formula & symmetry & method & remark & Rb2Na2SeTe–Cs2Na2SeTe mixing energy (P4mm endmembers as reference) [meV/atom] \\
\hline
tetragonal Cs3 Na4 Rb1 Se2 Te2 & I4mm & DFT-LDA & doubtful: it includes the strain energy of another functional's geometry & 0.527 \\